First-principles data

| compound | symmetry | case | experiment | theory | remark | result |
|---|---|---|---|---|---|---|
| In6AlAs6Sb | R3m | at 4 GPa | - | r²SCAN | - | lattice parameter a 4.230 Å; lattice parameter c 72.81 Å; calculated density 5.682 g/cm^3; average nearest-neighbor distance 2.569 Å; min. As–1NN distance 2.411 Å; maximum first-shell As–neighbour separation r_max 2.595 Å |
| Sr5Te3SSe | Cm | - | - | optB88-vdW | doubtful: it includes the strain energy of another functional's geometry | E_f -2.0 eV atom⁻¹ |
| Al2SiGeP2 | Cm | - | - | r²SCAN | doubtful | ε(0) 11 |
| BeZn2 | I4/mmm | - | - | GGA-PBEsol | without LO-TO splitting | maximum zone-center phonon frequency (no LO-TO splitting) 381 cm⁻¹ |
| Cs2NaLiTe2 | P-4m2 | - | - | r²SCAN | - | lattice parameter a 5.222 Å; lattice parameter c 8.440 Å; calculated density 3.974 g/cm^3; average nearest-neighbor distance 3.332 Å; average distance from Te to its 4 nearest neighbors 3.056 Å |
| ordered Mg0.6Zn0.4Se | I-4m2 | - | - | optB88-vdW | - | calculated minimum vertical band gap 2.017 eV |
| W5Nb4 | C2/m | - | - | HSE | - | average DOS within approximately ±0.2 eV of the Fermi level 0.459 states/eV per atom |
| CoPt2Ni | C2/m | - | - | PBEsol+DMFT | - | largest long-lived d-shell local moment in the paramagnetic state 1.589 Bohr magnetons; largest instantaneous d-electron local moment 1.915 Bohr magnetons; quasiparticle mass renormalization 3.079 |
| Mo5Nb3 | P4/mmm | - | - | GGA-PBEsol | - | atomic volume 16 Å3/atom |
| ScCoAgZn | Imm2 | - | - | r2SCAN+rVV10 | - | calculated electronic band gap 0.0 eV |
| Co4Pt5 | I4/mmm | - | - | MACE-MPA-0 (machine-learned potential) | - | E_f -0.1 eV atom⁻¹ |
| Ga2Se2Te | I41md | -3% biaxial strain in the (110) plane | - | TPSS | - | strain-induced change in total energy 6.896 meV/atom; mean in-plane stress σ∥ (positive = tensile) -1.188 GPa |
| In2BiSbS6 | Pmn21 | - | - | r²SCAN | - | calculated electronic band gap 1.8 eV |
| Ti2Au | I4/mmm | - | - | r²SCAN | - | lattice parameter a 3.013 Å; lattice parameter c 11.22 Å; calculated density 9.541 g/cm^3; average nearest-neighbor distance 2.825 Å |
| Rb2VMnF6 | Fm-3m | - | - | r²SCAN | without LO-TO splitting | maximum zone-center phonon frequency (no LO-TO splitting) 496 cm⁻¹ |
| Sn4PbGeSi2 | I-4 | - | - | HSE | - | E_f 0.2 eV atom⁻¹ |
| Lu2Sn2O7 (lutetium stannate) | C2/m | - | - | r2SCAN+D3(BJ)-ATM | - | effective mass of electrons 0.40 m_e |
| Zn4SeS2Te | I-4 | +2% biaxial strain in the (100) plane | - | HLE17 | - | calculated electronic band gap 2.3 eV |
| ZrW2SSe5 | P3m1 | - | - | rVV10 | - | average DOS within approximately ±0.2 eV of the Fermi level 0.388 states/eV per atom; isotropic shear modulus μ (Hill approximation) 28.10 GPa; modulus of elasticity (Hill average) 69.16 GPa; elastic tensor component C11 121.3 GPa; elastic tensor component C12 18.32 GPa; elastic tensor component C13 20.78 GPa |
| Hf2ZrTiSi2 | Fmm2 | - | - | r²SCAN | - | calculated electronic band gap 0.0 eV |
| LaBi2O4Br | P4/mmm | - | - | CAM-B3LYP | - | calculated minimum vertical band gap 5.730 eV |
| BaLaAgS3 | Cmcm | - | - | r²SCAN | without LO-TO splitting | maximum zone-center phonon frequency (no LO-TO splitting) 267 cm⁻¹ |
| Na2Cs | P63/mmc | - | - | GGA-PBEsol | - | average DOS within approximately ±0.4 eV of the Fermi level 0.653 states/eV per atom; isotropic shear modulus μ (Hill approximation) 2.72 GPa; modulus of elasticity (Hill average) 6.86 GPa; elastic tensor component C11 8.42 GPa; elastic tensor component C12 3.03 GPa; elastic tensor component C13 2.64 GPa |
| Ti3W | Pm-3n | - | - | WC | - | average DOS within approximately ±0.2 eV of the Fermi level 2.022 states/eV per atom |
| B2S3 (boron sulfide) | Cmc21 | +0.5% uniaxial strain along [100] | unstrained B2S3 (phase not stated): density 1.93 g/cm³ | r²SCAN | - | lattice parameter a 9.630 Å; b 5.666 Å; lattice parameter c 5.285 Å; calculated density 2.713 g/cm^3; average nearest-neighbor distance 1.899 Å; min. B–1NN distance 1.870 Å |
| BiCuSeO | P4/nmm | +0.75% biaxial strain in the (001) plane | - | r²SCAN | - | calculated minimum vertical band gap 0.528 eV |
| Co2FePb | Fm-3m | - | - | GGA-PBEsol | - | average DOS within approximately ±0.2 eV of the Fermi level 1.329 states/eV per atom; avg. Fermi velocity vF 1.807 10⁵ m/s; spin polarisation of the electronic states near the Fermi level -72.24 %; isotropic shear modulus μ (Hill approximation) 34.05 GPa; modulus of elasticity (Hill average) 95.41 GPa; elastic tensor component C11 183.7 GPa |
| Al4GaNPAs3 | Cm | - | - | r²SCAN | - | lattice parameter a 12.61 Å; b 3.843 Å; lattice parameter c 9.322 Å; calculated density 3.811 g/cm^3; average nearest-neighbor distance 2.218 Å; conventional unit cell angle β 120.4 ° |
| ZrTiW2N2 | Amm2 | - | - | r²SCAN | - | calculated electronic band gap 0.0 eV |
| InAl3AsSb3 | R3m | - | - | r²SCAN | without LO-TO splitting | maximum zone-center phonon frequency (no LO-TO splitting) 336 cm⁻¹ |
| CoSi (cobalt monosilicide) | P63/mmc | - | - | DFT-LDA | - | average DOS within approximately ±0.2 eV of the Fermi level 0.470 states/eV per atom; avg. Fermi velocity vF 5.610 10⁵ m/s; E − E(P213) 265.5 meV/atom |
| YRh2Sn | I4/mmm | +4.5% shear strain between [110] and [001] | - | PET-OMAD-S (machine-learned potential) | - | lowest Γ-point phonon frequency excluding acoustic modes (imaginary reported as negative) 110.2 cm⁻¹ |